* the gas-phase dissociation Y(NH2)(OEt)2 → Y(OEt)2 + NH2: r2SCAN-D4//ωB97X-D3(BJ) (remark: not checked against measurements) bond dissociation energy at 0 K 3.81 eV
* AlN(10-10) surface with each top-layer Al capped by one NH2 and each top-layer N by one H, band of the antisymmetric N-C stretch of CH3 bonded to N (the higher in wavenumber of 2 such; 2 modes per cell) at the reacting site after the step N-H* + Hf(NMe2)4 → N-Hf(NMe2)3* + HNMe2, lateral cell size 0.9 nm²: r2SCAN+rVV10 (remark: not checked against measurements; noisy force constants; the product may have lower forms) IR band intensity per simulation cell (electric field along the surface normal) 17 km/mol
* decomposition of CH3CHCH3* into CH3CCH3* and H* over the Mo/Si-terminated (110) facet of MoSi2 in its tetragonal phase: optB88-vdW//rev-vdW-DF2 (remark: the same calculation in rev-vdW-DF2 missed its lab check) intrinsic activation energy of the surface step, from the adsorbed reactant 0.73 eV
* the gas-phase protolysis Sc(N(CH3)2)3 + HI → Sc(N(CH3)2)2I + HN(CH3)2: collision theory for hard spheres 5 Å across (remark: not checked against measurements; no saddle was found, and the real rate may be far lower; the pair may be trapped as a complex) base-10 logarithm of an upper limit to the limiting high-pressure rate constant k∞ in cm³ molecule⁻¹ s⁻¹ at 100 °C -9.6, base-10 logarithm of an upper limit to the limiting high-pressure rate constant k∞ in cm³ molecule⁻¹ s⁻¹ at 200 °C -9.5, base-10 logarithm of an upper limit to the limiting high-pressure rate constant k∞ in cm³ molecule⁻¹ s⁻¹ at 300 °C -9.5, base-10 logarithm of an upper limit to the limiting high-pressure rate constant k∞ in cm³ molecule⁻¹ s⁻¹ at 400 °C -9.5
* amorphous Ga-Zn oxide (Ga:Zn = 5:1), O atom (bonded to 2 Ga and 1 Zn at 1.84 to 1.94 Å), defect-free, quenched sample 5: LAK on r2SCAN geometries (remark: such values missed their lab check; a learned potential made the glass) ¹⁷O quadrupolar coupling constant C_Q 5.28 MHz
* interfacial Y in the Cu(111)/Si3N4(0001) coincidence interface (beta polymorph of Si3N4), areal solute density 1/0.50 nm⁻², commensurate 9:1 surface cells, θ = 0°, ε(Si3N4) = -0.3%, -0.3%: DFT (PBEsol) (remark: not checked against measurements; an idealized interface, with no sites tried inside the Si3N4) segregation energy at the most stable site, relative to a substitutional site in bulk Cu (negative = favorable segregation) -2.12 eV
* non-crystalline Ta3N5, reaction Ta-N + H2S → Ta-SH + H-N of one molecule with one Ta-N bond, averaged over 2 representative bonds: PBE0-D3(BJ) on r2SCAN+rVV10 geometries (remark: the same calculation in r2SCAN+rVV10 missed its lab check on reaction energies; a learned potential made the glass; the search is unsure in glasses with a metal; many such bonds gave no path; at some sites the attacked bond doesn't fully break; at some sites it includes a lasting rearrangement of the glass) energy of reaction from the separated gas molecule and glass, negative when energetically favored 0.24 eV
* GaN (gallium mononitride), F-As pair (F_{N}–As_{N}), total magnetic moment 0 μB for q = +2 and 1 μB for q = +1, metastable configuration at q = +2: r2SCAN meta-GGA (remark: one charge is never the lowest (negative U); this method missed its lab check) E(+2/+1) - E_VBM 1.82 eV, E_CBM - E(+2/+1) 0.54 eV
* α-quartz germanium oxide, Ag interstitial, dopant-favourable growth limit, μ_Ag − μ_Ag(elemental) = 0 eV: r2SCAN with HSE06 band edges (remark: a lower state may be missing; an unsure finite-size correction; not checked against measurements) energy of formation for net charge +3 with the electron chemical potential at the VBM -3.02 eV, energy of formation for net charge +2 with the electron chemical potential at the VBM -3.10 eV
* hydroxylated monoclinic ZrO2(001), with 7.5 bridging OH per nm², after adsorbing 3.7 HCl per nm², 1.07 nm² cell: r2SCAN+rVV10 vacuum-referenced VBM of the slab's upper half -7.96 eV, LUMO level of the upper half of the slab relative to vacuum -4.02 eV
* InGaAs2, recoiling As atom, CuAu-ordered zinc blende structure, bonded to 2 Ga and 2 In, 144-atom cell at 0 K, kicked along [-1 0.25 0.08], 41° from pointing at a bonded neighbour, on a line that passes 1.6 Å from the Ga atom 1.9 Å ahead, one trajectory after a recoil of 17.2 eV: HSE06 on r2SCAN geometries (remark: not checked against measurements) maximum potential energy along the trajectory relative to the perfect crystal 14.16 eV
* gaseous SiCl(SH), name: chloro(sulfanyl)silicon: binary-encounter-Bethe (BEB) theory on G0W0 levels//ωB97X-D3(BJ) (remark: not checked against measurements) total cross section for ionization by electron impact at 70 eV 11.2 Å², total cross section for ionization by electron impact at 100 eV 10.4 Å², total cross section for ionization by electron impact at 200 eV 7.69 Å², total cross section for ionization by electron impact at 500 eV 4.27 Å², total cross section for ionization by electron impact at 1000 eV 2.53 Å²
* RhSi (rhodium monosilicide) (No. 62), vacancy-mediated migration of Pt, Si-substitutional, in a pair with V_Si, axes chosen so that c > a > b: PBEsol on r2SCAN geometries (remark: not checked against measurements) binding energy of the solute–vacancy pair (positive values mean binding) 0.39 eV
* adsorbate-free rutile-type SnO2(110), reaction Sn* + 2 In(CH3)3(g) → [2 In in Sn's place, with 2 CH3 adsorbed]* + Sn(CH3)4(g) at a top Sn atom (originally bonded to 5 O), lateral cell area of 1.29 nm²: rev-vdW-DF2//r2SCAN+rVV10 (remark: not checked against measurements; a state may be metastable; sensitive to the slab's thickness) ΔE of the conversion reaction -3.85 eV
* (Mg, Hf)-codoped wurtzite AlN (25% and 25% of cation sites, respectively) with consecutive basal planes filled in turn by the dopants, stress: 0, cell: Al24Mg12Hf12N48, polarization switching: homogeneous, path: via layered hexagonal: DFT-LDA (remark: not checked against measurements) barrier height for polarization switching 35.7 meV per formula unit, energy difference between the reversed and initial states at fixed dopant positions 0.0 meV per formula unit, Ps along c (ΔP/2) 119.7 μC/cm²
* reaction of the OH⁻ anion with Cd(OH)(H2O)2–SH (model compound for CdS) that cleaves the Cd–S linkage in water, 3 extra explicit H2O, [etchant] = 1 M, hydrolysis pathway: ωB97M-V/SMD//B3LYP-D4 (remark: this method missed its lab check; the change with temperature is unreliable; the metal has fewer neighbors than in many solids, so may react far more easily than its film; the metal may hold too few waters; ωB97M-V's barriers on metals are below measured ones) ΔG‡ at 80 °C (maximum rise in G from the reactants or any prior minimum) 60.5 kJ mol⁻¹, lg(k/s⁻¹) per bond from Eyring theory at 80 °C and c(etchant) = 1 mol/L 3.9
* ordered Hf0.5Zr0.5O2 (No. 7), Sc-C pair (Sc_{Hf}–C_{O}), polar orthorhombic phase, Hf and Zr in alternate (001) planes, charge +1, at a 3-fold site of O, C1 symmetry, local vibrational mode: the only one, mainly a stretch of O-C: r2SCAN meta-GGA (remark: its lab check passed, but had no case like this; the structure may be metastable in r2SCAN; the ground state's spin is unsure) Δω_harm (¹²C→¹³C at defect C) -22.7 cm⁻¹, harmonic isotopic shift on replacing ¹⁶O with ¹⁸O at a site 1.43 Å from the defect's C -18.5 cm⁻¹
* gas-phase dissociative ionization e⁻ + Ru(CO)(tBu-dad) → Ru(CO)⁺ + tBu-dad + 2 e⁻, tBu-dad: 1,4-di-tert-butyl-1,4-diazabutadiene: B2GP-PLYP-D3(BJ)//ωB97X-D3(BJ) (remark: not checked against measurements; a ground state's spin is unsure) thermodynamic threshold (T = 0 K) 10.88 eV
* an O vacancy near the interface of amorphous HfO2 on amorphous In2O3, 5.4 Å into the amorphous HfO2 from interface 1: HSE06 hybrid DFT (remark: one site in one model; one charge is only metastable; the defect moves or rebonds away from this site; a lower structure may be missing; this method missed its lab check) +2/+1 CTL referenced to the VBM of amorphous In2O3 5.26 eV, +2/0 CTL referenced to the VBM of amorphous In2O3 4.11 eV
* (0001) face of bare cobalt, ordered monolayer of the carboxylic acid C11H5F17O2 (R-COOH → RCOO* + ½ H2, R = 1H,1H,2H,2H-perfluorodecyl), coverage 3.81 molecules nm⁻², 2 per surface cell: BEEF-vdW on rev-vdW-DF2 geometries (remark: not checked against measurements) grafting energy per molecule from the vapour onto the ungrafted surface (favourable when negative) -1.53 eV, work function Φ of the uncoated substrate 5.14 eV
* Ir (Fm-3m), cleavage through a sheet of Mg on Ir sites in the (111) plane, 3.91 Mg per nm² or 1 per 4 primitive cells of the plane, neutral cell, cut between atomic planes 2.22 Å apart: PBEsol on rescaled r2SCAN geometries (remark: the same calculation in r2SCAN missed its lab check) change in relaxed ideal work of fracture per Mg atom (energy at the new surface minus that in the bulk, negative if embrittling) -0.42 eV, change in relaxed work of separation ΔW_sep/W_sep,0 relative to the pure crystal -4.9 %
* reaction Mo(cyclo[C(CH2)CHCHCHCHCH])(PhMe)* → Mo(PhMe)* + cyclo[C(CH2)CHCHCHCHCH]* on Mo(110) precovered with 9.1 O per nm², simulation cell of 1.75 nm² in the surface plane: RPBE//rev-vdW-DF2 (remark: this method puts whole depositions too far uphill) reaction energy with each species adsorbed separately -1.00 eV
* Mg atom dissolved interstitially in amorphous WSi2, initially placed in the largest voids and relaxed, averaged over sites: r2SCAN meta-GGA (remark: this method missed its lab check; a learned potential made the glass; other atoms move most in some hops; single hops understate the barrier to diffusion) energy barrier of the most facile single hop 1.17 eV, saddle-point solution energy of the lowest-barrier hop vs. bulk Mg 1.16 eV
* Ge(001)-(2×1)-Cl surface, reaction P(SiH3)3(g) + Cl* → P(SiH3)2* + SiH3Cl(g) (exchange with a surface group; the two bonds swap partners) at a surface Ge atom, 2.56 nm² slab cell: transition-state theory on r2SCAN+rVV10 (remark: not checked against measurements) log10 of the reaction rate per free site in s⁻¹ from the gas at 1 Torr and 300 °C -4.9, log10 of the reaction rate per free site in s⁻¹ from the gas at 1 Torr and 400 °C -4.3, log10 of the reaction rate per free site in s⁻¹ from the gas at 1 Torr and 500 °C -3.9, lg(k/s⁻¹), adsorbed state → TS, at 300 °C 5.1, lg(k/s⁻¹), adsorbed state → TS, at 400 °C 5.9